formula; space group; functional; width of the hyperbolic energy window [eV]; C*; CIELAB L*; color coordinate a*; b*; fraction of incident solar radiation absorbed by a flat surface [%]
Sc6Se5S; C2/m; r²SCAN; 0.00; 46; 72; -1; 46; 48